Computed values

interstitial carbon near the 4H-SiC(1-100)/SiO2 interface (1.1 Å into the amorphous SiO2 from interface 1, bonded to 1 C + 1 O at charge +2, bonded to 1 O + 2 Si at charge -2) was studied in DFT-HSE06 (remark: one site in one model; shallow levels aren't counted; includes a wider rearrangement of the stack; the defect moves or rebonds away from this site), where its stable charge with the Fermi level at the VBM of 4H-SiC equals 2 e and its stable charge with the Fermi level at the CBM of 4H-SiC equals -1 e.